First-principles data

Q: What does r2SCAN+rVV10 give for SiAs₂Te₄(100) in No. 84?
A: The ionization energy is 4.73 eV.

Task: estimate the r2SCAN+rVV10 result for Zr₃Ru₄Bi(001) in No. 123.
Answer: work function Φ 3.47 eV